Simulation summary

formula & case & theory & remark & result \\
\hline
low-density non-crystalline InGaZnO₄ (mass density 5.24 g/cm³) & O atom (bonded to 2 Ga and 1 Zn at 1.83 to 2.08 Å), quenched, defect-free, sample ID 7 & LAK on r²SCAN geometries & such values missed their lab check; a learned potential made the glass & ¹⁷O QCC (C_Q) 4.29 MHz \\
amorphous Ga-Zn oxide (Ga:Zn = 1:1) & O atom (bonded to 2 Ga and 1 Zn; 3.00 Å from the defect) at an O vacancy (charge 0; the missing O was bonded to 1 Ga and 3 Zn; nearest metals Zn at 1.5 Å, Ga at 1.7 Å, Zn at 1.8 Å, Zn at 2.5 Å and Ga at 3.3 Å) & LAK on r²SCAN geometries & such values missed their lab check; a learned potential made the glass & ¹⁷O QCC (C_Q) 4.32 MHz \\
amorphous In-Ga-Zn oxide (In:Ga:Zn = 3:1:2) & O atom (bonded to 2 In and 2 Zn at 2.02 to 2.25 Å), defect-free, quenched sample 6 & HSE06 on r²SCAN geometries & such values missed their lab check; a learned potential made the glass & ¹⁷O QCC (C_Q) -3.05 MHz \\
amorphous In-Ga-Zn oxide (In:Ga:Zn = 4:2:3) & O atom (bonded to 2 In and 2 Zn; 2.92 Å from the defect) at an O vacancy holding one H (charge +1; as H on metal; the missing O was bonded to 3 In and 1 Zn; nearest metals In at 2.1 Å, In at 2.3 Å, Zn at 2.4 Å, In at 2.7 Å and Zn at 3.1 Å) & HSE06 on r²SCAN geometries & such values missed their lab check; a learned potential made the glass & ¹⁷O QCC (C_Q) -3.66 MHz \\
a-In–Ga–Zn–O with cation ratio In:Ga:Zn = 2:1:1 & O atom (bonded to 1 In and 2 Ga; 3.57 Å from the defect) at an O vacancy holding two H (charge 0; as two H on metals; the missing O was bonded to 1 In, 1 Ga and 2 Zn; nearest metals In at 1.9 Å, Ga at 2.0 Å, Zn at 2.1 Å, Zn at 2.2 Å and Zn at 3.6 Å) & HSE06 on r²SCAN geometries & such values missed their lab check; a learned potential made the glass; the sign means little, as η is near 1 & ¹⁷O QCC (C_Q) 4.62 MHz \\
amorphous In-Ga-Zn oxide (In:Ga:Zn = 1:4:1) & O atom (bonded to 3 Ga; 3.41 Å from the defect) at interstitial H (charge -1; as a hydroxyl; nearest metals Ga at 2.4 Å, Ga at 2.4 Å, Ga at 2.5 Å, In at 2.7 Å and In at 2.9 Å) & LAK on r²SCAN geometries & such values missed their lab check; a learned potential made the glass; metals trap two of the electrons, and in HSE06 such forms are almost never as stable as charge +1; includes a lasting rearrangement of the glass & ¹⁷O QCC (C_Q) 4.15 MHz \\
amorphous In-Zn-O with In:Zn = 1:1 & O atom (bonded to 1 In and 3 Zn at 2.01 to 2.30 Å), quenched, defect-free, sample ID 2 & DFT (r2SCAN) & such values missed their lab check; a learned potential made the glass & ¹⁷O QCC (C_Q) 3.14 MHz; electric-field-gradient (EFG) asymmetry η 0.65 \\
amorphous In-Ga-O with In:Ga = 1:1 & O atom (bonded to 1 In and 2 Ga; 3.02 Å from the defect) at interstitial H (charge -1; as H on metal; nearest metals In at 1.7 Å, In at 2.0 Å, Ga at 3.2 Å, Ga at 3.5 Å and In at 3.5 Å) & HSE06 on r²SCAN geometries & such values missed their lab check; a learned potential made the glass; usually not the lowest form at this charge; includes a lasting rearrangement of the glass & ¹⁷O QCC (C_Q) 6.38 MHz \\